DFT results

Ga on As's site near the interface of Al2O3 on cation-terminated In0.5Ga0.5As(001), 7.9 Å into the In0.5Ga0.5As from interface 2, the lower cation-terminated (001) face of In0.5Ga0.5As against Al2O3, at a site bonded to 2 Ga + 2 In by TASK (remark: one site in one model; one charge is only metastable; the same calculation in HSE06 missed its lab check) => Fermi level position above the In0.5Ga0.5As VBM where the stable charge state changes between +1 and 0 -0.25 eV